Computed values

r²SCAN+rVV10 run on C2H5ClN4 in P21/c, #14 finished: hole effective mass at 14° from the c axis = 16 mₑ, b-axis hole mass m_h,b = 18 mₑ, hole effective mass at 14° from the a* axis = 28 mₑ
DFT (r2SCAN) run on LiPuO2 in P21/c, #14 finished: hole effective mass at 18° from the c axis = 14 mₑ
DFT (r2SCAN) run on Zn3SnF8 in Cm, #8 finished: hole mass parallel to the c-axis = 1.8 mₑ, b-axis hole mass m_h,b = 2.0 mₑ, hole effective mass along a* = 41 mₑ
r²SCAN+U run on FeTiO3 in Cmcm, #63 finished: hole effective mass along the a axis = 17 mₑ, hole mass parallel to the c-axis = 18 mₑ
r²SCAN+rVV10 run on PdSeBr2 in P-1, #2 finished: hole mass 17° off [11−1] = 0.53 mₑ, hole mass 13° off [011] = 3.5 mₑ, hole mass 23° off [1−11] = 5.7 mₑ
r²SCAN+U run on CaCrB3O7 in Cmme, #67 finished: hole mass parallel to the c-axis = 2.9 mₑ, hole effective mass along the a axis = 3.0 mₑ, b-axis hole mass m_h,b = 6.4 mₑ
r²SCAN+rVV10 run on Rb2Na2BaSb2 in R-3m finished: m_h (∥ ab) = 1.0 mₑ, hole mass parallel to the c-axis = 1.7 mₑ
DFT (r2SCAN) run on Rb3Sr2TaO6 in C2/m, #12 finished: effective mass of holes at 4° to the a-axis = 3.4 mₑ, b-axis hole mass m_h,b = 4.8 mₑ, hole effective mass m_h* at 4° from the (001) normal = 9.2 mₑ
r²SCAN+U run on Ti3V2W(PO4)6 in R3, #146 finished: hole mass parallel to the c-axis = 37 mₑ
DFT (r2SCAN) run on Cu3PSe4 in Pmn21, #31 finished: hole effective mass along the a axis = 0.35 mₑ, b-axis hole mass m_h,b = 1.1 mₑ, hole mass parallel to the c-axis = 1.4 mₑ
DFT (r2SCAN) run on Ag3IO6 in C2/m finished: b-axis hole mass m_h,b = 1.6 mₑ, hole mass 21° off [101] = 2.3 mₑ, hole mass 21° off [10−1] = 6.2 mₑ
r²SCAN+U run on Ba2Fe2O5 in C2/c, #15 finished: hole effective mass at 11° from the a* axis = 2.6 mₑ, hole effective mass at 11° from the c axis = 10 mₑ, b-axis hole mass m_h,b = 26 mₑ
r²SCAN+rVV10 run on C5H14N2O7Se2V in P21, #4 finished: b-axis hole mass m_h,b = 1.8 mₑ, hole mass parallel to the c-axis = 1.8 mₑ
r²SCAN+rVV10 run on Tl2CdGeSe4 in I-42m, #121 finished: m_h (∥ ab) = 0.41 mₑ, hole mass parallel to the c-axis = 2.9 mₑ
r²SCAN+rVV10 run on C16H10Br2O3 in P-1, #2 finished: hole effective mass m_h* at 16° from the b* axis = 7.0 mₑ, effective mass of holes at 14° to the a-axis = 33 mₑ
r²SCAN+U run on Ba3FeGe5O14 in C2, #5 finished: hole mass parallel to the c-axis = 4.7 mₑ